* Ba₂CaAu [P4/mmm], on the lattice of Ba2SrAu: BEEF-vdW density of states within about 0.2 eV of the Fermi level 1.178 states/eV per atom, mean Fermi velocity 3.020 10⁵ m/s
* manganese aluminum [Pm3̄m], -0.8% biaxial strain in the (110) plane: rSCAN magnetic moment 1.7 μB per atom
* bismuth(III) sulfide [R3̄c], +1.6% uniaxial strain along [0001]: GGA-PBEsol lowest optical phonon at the zone centre (negative if imaginary) 43.35 cm⁻¹
* SnC [P42/mnm], +1% uniaxial strain along [001]: rev-vdW-DF2 volume 17 Å³ per atom
* HgSc₂Se₄ [P4̄2m]: B1WC volume 28 Å³ per atom
* Al₄C₂SSe [I4̄], +5.4% shear strain between [100] and [001]: evGW0@r²SCAN computed band gap 2.4 eV
* RbKAu₂SeS [Amm2]: r²SCAN+SOC formation energy -0.9 eV per atom
* Y2ZrN3 [P-3m1]: GGA-PBEsol bulk modulus 203 GPa
* BeMg₄Se₃Te₂ [Imm2]: GGA-PBEsol (remark: doubtful) hole mass (harmonic mean over directions) 0.753 m_e
* β-tungsten monoboride: GGA-PBEsol density of states within about 0.2 eV of the Fermi level 0.400 states/eV per atom, mean Fermi velocity 6.576 10⁵ m/s
* KAgF₆ [R3̄m]: GGA-PBEsol formation energy -1.4 eV per atom
* yttrium orthoaluminate [Imma]: SevenNet-0 (machine-learned potential) formation energy -3.3 eV per atom; vs lab value: YAlO3 (perovskite, Pnma): formation enthalpy -1813.4 kJ/mol, or -3.7589 eV/atom (298 K)
* TaNb₂C₂ [R3̄m]: GGA-PBEsol formation energy -0.6 eV per atom
* LaYSeTe [R3m]: GGA-PBEsol formation energy -1.7 eV per atom
* ScNbCo₄ [F4̄3m], +2% biaxial strain in the (110) plane, other dimensions held: HSE density of states within about 0.2 eV of the Fermi level 0.644 states/eV per atom, energy relative to the unstrained cell 13.86 meV/atom, mean in-plane stress, positive in tension 8.520 GPa
* Bi₂S₂Te [I4/mmm]: SevenNet-0 (machine-learned potential) (remark: doubtful: the cell is unstable against strain in DFT) elastic constant C11 63.03 GPa, elastic constant C12 56.63 GPa, elastic constant C13 35.89 GPa, elastic constant C33 85.87 GPa, elastic constant C44 -3.86 GPa